compound & symmetry & method & result \\
\hline
monoclinic CuNb$_{2}$Te$_{4}$ & Pm & r2SCAN+rVV10 & net spin moment 0.00 μ_B/atom \\
hexagonal Sc$_{2}$GeN & P6$_{3}$/mmc & PBEsol & formation energy per atom -1.44 eV atom⁻¹ \\
orthorhombic MoTeSe & Pnma & rev-vdW-DF2 & calculated density 7.20 g/cc; ΔE vs. competing phases 14 meV per atom \\
Li2PoBr6 & P-31m & the RPA on parting layers (on PBEsol's orbitals, with r2SCAN+rVV10's spacing and relaxation) & RPA exfoliation energy 10.2 meV Å⁻² \\